DFT-HSE06 gives a Mn interstitial defect in rutile (TiO2) (remark: a lower state may be missing; a further charge may be stable; this method missed its lab check) a lowest stable charge of 0.00 e.

DFT-HSE06 predicts that Ru at the Sc position in ScAl7N8 in Cm, No. 8 (ordered alloy) has a lowest stable charge of -2 e.

DFT-HSE06 predicts that I at the S position in 2H-MoS2 (remark: a charge may not be stable; this method missed its lab check) has a lowest stable charge of -1 e.

DFT-HSE06 predicts that Mo at the Y position in cubic Y2O3 in Ia-3, No. 206 (at the 8a Wyckoff position with 6 O nearest neighbours, average distance 2.28 Å) (remark: the carriers may be the host's own; a charge may not be stable) has a lowest stable charge of -1 e.

r2SCAN with HSE06 band edges predicts that an As interstitial defect in β-Si3N4 (remark: a lower state may be missing; a further charge may be stable) has a lowest stable charge of -3 e.

DFT-HSE06 predicts that Ca at the Si position in 4H-SiC (at the 2a Wyckoff position with 4 C nearest neighbours, average distance 1.88 Å) (remark: a further charge may be stable) has a lowest stable charge of -2 e.

DD-RSH-CAM predicts that Co at the B position in BN in F-43m, No. 216 (remark: this method missed its lab check) has a lowest stable charge of -1 e.

DFT-HSE06 predicts that Ir at the Al position in 2H-AlN (remark: a charge may not be stable) has a lowest stable charge of -4 e.

DD-RSH-CAM gives P at the N position in Si2ON2 in Cmc21, No. 36 (remark: a further charge may be stable) a lowest stable charge of -2 e.

r2SCAN with HSE06 band edges predicts that a substitutional Se impurity in diamond-cubic Ge in Fd-3m, No. 227 (remark: a further charge may be stable; this method missed its lab check) has a lowest stable charge of 0.00 e.

DD-RSH-CAM gives interstitial Pt in MgO in Fm-3m (remark: a lower state may be missing; a further charge may be stable; this method missed its lab check) a lowest stable charge of 0.00 e.

r2SCAN with HSE06 band edges predicts that a Cr interstitial defect in α-quartz SiO2 (remark: a lower state may be missing; a further charge may be stable) has a lowest stable charge of -2 e.

DD-RSH-CAM gives an As interstitial defect in 2H-WSe2 (remark: a lower state may be missing; this method missed its lab check) a lowest stable charge of -1 e.

DD-RSH-CAM predicts that Pt on Cd's site in zinc-blende CdTe in F-43m (remark: a charge may not be stable) has a lowest stable charge of -2 e.

DFT-HSE06 gives a Ti interstitial defect in zinc-blende InSb in F-43m, No. 216 (remark: a lower state may be missing; a further charge may be stable; this method missed its lab check) a lowest stable charge of 0.00 e.

r2SCAN with HSE06 band edges predicts that Co at the Zr position in HfZrO4 in Cmmm, No. 65 (remark: a further charge may be stable; the carriers may be the host's own; a charge may not be stable; this method missed its lab check) has a lowest stable charge of -3 e.

DFT-HSE06 gives Ti at the Ca position in CaF2 in Fm-3m, No. 225 (remark: a charge may not be stable; this method missed its lab check) a lowest stable charge of -2 e.

r2SCAN with HSE06 band edges predicts that P at the O position in sapphire (Al2O3) (remark: this method missed its lab check) has a lowest stable charge of -1 e.

r2SCAN with HSE06 band edges predicts that a Fe interstitial defect in beta-Ga2O3 (remark: a lower state may be missing; a further charge may be stable) has a lowest stable charge of 0.00 e.

DFT-HSE06 gives N at the O position in yttrium aluminum garnet (Y3Al5O12) (remark: a further charge may be stable; not checked against measurements) a lowest stable charge of -1 e.

DD-RSH-CAM gives K at the Zr position in m-ZrO2 (remark: a further charge may be stable) a lowest stable charge of -3 e.

DFT-HSE06 predicts that I on Ge's site in GeSi3 in P-4m2 (an ordered alloy) (remark: this method missed its lab check) has a lowest stable charge of 0.00 e.

DFT-HSE06 gives Zr at the Ge position in alpha-quartz GeO2 a lowest stable charge of 0.00 e.

r2SCAN+rVV10 with HSE06 band edges gives Co on Al's site in AlSb in F-43m (remark: a charge may not be stable; a further charge may be stable; this method missed its lab check) a lowest stable charge of -2 e.

DD-RSH-CAM predicts that Pt on Al's site in GaAl7N8 in Cm (an ordered alloy, on the 2a site with 4 N neighbours at a mean 1.90 Å) has a lowest stable charge of -3 e.

DD-RSH-CAM gives Ir at the Al position in InAl7N8 in Cm, No. 8 (ordered alloy, Wyckoff position 4b, coordinated by 4 N at an average distance of 1.90 Å) (remark: a charge may not be stable) a lowest stable charge of -3 e.

DD-RSH-CAM gives a Cl interstitial defect in Al7BN8 in Cm, No. 8 (ordered alloy) (remark: a lower state may be missing; this method missed its lab check) a lowest stable charge of -1 e.

r2SCAN with HSE06 band edges predicts that a P interstitial defect in bixbyite Sc2O3 (remark: a lower state may be missing; the guest may have taken a host atom's site) has a lowest stable charge of -3 e.

r2SCAN with HSE06 band edges gives Au at the Ge position in zinc-blende GeSi in F-43m, No. 216 (remark: a charge may not be stable; a further charge may be stable) a lowest stable charge of -2 e.

r2SCAN with HSE06 band edges predicts that Fe at the Al position in alpha-AlF3 in R-3c, No. 167 (remark: a further charge may be stable; this method missed its lab check) has a lowest stable charge of -1 e.

DFT-HSE06 gives a Pt interstitial defect in wurtzite GaN in P63mc, No. 186 (remark: a lower state may be missing; a further charge may be stable; this method missed its lab check) a lowest stable charge of 0.00 e.

r2SCAN with HSE06 band edges gives Si at the O position in B-Ta2O5 (4e Wyckoff site, 2 Ta neighbours, mean distance 1.91 Å) (remark: a further charge may be stable) a lowest stable charge of 1 e.